Simulation summary

a zero-bias MIM junction of FE Hf0.5Zr0.5O2(111) (Pca2_1) with Ru(0001) on both sides (6 cation planes thick, ordered alloy, hcp Ru strained to fit the film, abrupt single-domain model, polarization counted from cubic fluorite, with 1/2 O removed and 1/2 N added for each outermost cation at its top interface, polarized away from the top interface) was studied in TASK on r2SCAN+rVV10 geometries (remark: not checked against measurements), where its shift of the top interface's electron barrier from the stoichiometric interface's equals -0.18 eV.